formula; system; functional; remark; ¹⁷O isotropic hfcc [MHz]; smallest-magnitude principal component of the oxygen-17 hyperfine interaction [MHz]; ¹⁷O hyperfine principal value (intermediate in magnitude) [MHz]; ¹⁷O hyperfine principal value (largest in magnitude) [MHz]
non-crystalline In–Ga–Zn oxide with [In]:[Ga]:[Zn] = 1:4:1; "O atom (neighbours Ga at 1.86 Å (which has 4 O), Zn at 1.90 Å (4 O), Ga at 1.98 Å (4 O); 2.57 Å from the defect) at an O vacancy (charge +1; the missing O was bonded to 2 Ga and 1 Zn; nearest metals Ga at 1.7 Å, Ga at 2.5 Å, Zn at 2.6 Å, Ga at 2.9 Å and Ga at 3.5 Å)"; LAK on r²SCAN geometries; "not checked against measurements; a learned potential made the glass; it may ionize in a larger cell; this form is never the stable one in HSE06"; -120; -113; -113; -134